First-principles data

r²SCAN predicts that neutral O in an interstitial position in Sr2CaIn2As4 (No. 2) (36-atom simulation cell, with respect to the elemental phases) has an E_f of -2.11 eV. LDA predicts that Zr3SiGe2 (C2/c) (remark: doubtful: it includes the strain energy of another functional's geometry) has a heat of formation of -0.94 eV per atom.